HSE06 (relaxed in HSE06) predicts that low-density amorphous InGaZnO$_{4}$ (5.24 g/cm³) with one O atom replaced by Cl (at an O site originally bonded to Zn at 2.02 Å, Zn at 2.04 Å, In at 2.22 Å, In at 2.23 Å) (remark: a learned potential made the glass; not checked against measurements; one site in one model) has an E$_{CBM}$ - E(+1/-1) of -0.55 eV.
HISS gives a self-trapped hole center in the peroxide configuration (q = +2) in amorphous In-Ga-Zn oxide (2:1:1 cation ratio) (on atoms within a few Å of an O site at the top of the valence band, originally bonded to Zn at 1.90 Å, Ga at 1.97 Å, In at 2.05 Å) (remark: a learned potential made the glass; not checked against measurements, and a related check on crystals missed; one site in one model) an E$_{CBM}$ - E(+2/0) of 1.97 eV and an E(+2/0) - E$_{VBM}$ of 1.39 eV.